Calculated properties

| Compound | Symmetry | Method | First-neighbor distance r(Cu–Se) [Å] | First-neighbor distance r(Sn–Se) [Å] | First-neighbor distance r(Y–Se) [Å] |
|---|---|---|---|---|---|
| YCuSnSe3 | No. 11 | r2SCAN | 2.45 | 2.79 | 2.86 |